Compound  Space group  Case  Functional  Remark  Result
Ga2InBAs4(11-20) slab  R3m  5.9 Å thick film  DFT-PBEsol  doubtful: the gap is so narrow that the bands may be crossed or inverted  computed E_g^dir 0.142 eV
InTe  R-3m  sheet, 1 layer  HSE06+D3  -  electron affinity 3.73 eV
V-W-Cr compound V3W3Cr2  Immm  (010) facet, 8.5 Å thick film  hybrid DFT (HSE06)  doubtful  density of states N(E) averaged over approximately E_F ± 0.2 eV 0.529 states/eV per atom
Sc3Au2Cu  P4/mmm  (110) surface, 11.7 Å film  rev-vdW-DF2  doubtful: it includes the strain energy of another functional's geometry  surface energy 1.36 J m⁻²
GaRbSbH(11-20) slab  P3m1  8.7 Å thick film  r2SCAN+D4  doubtful: it includes the strain energy of another functional's geometry  surface energy 0.45 J m⁻²
mercury bismuth arsenide (HgBiAs)  R3m  (11-20) facet, 10.0 Å thick film  HSE12s+SOC  -  computed E_g^dir 0.657 eV
La-Y-Sn compound La2YSn  P4/mmm  Pb-on-Sn substitution (Pb_Sn), with 12.5% lead  hybrid DFT (HSE06)  -  density of states N(E) averaged over approximately E_F ± 0.4 eV 0.985 states/eV per atom
HfTiMoNi  F-43m  neutral Hf vacancy, 32-atom cell, from the pure elements  SOGGA  doubtful: it includes the strain energy of another functional's geometry  E_form 4.38 eV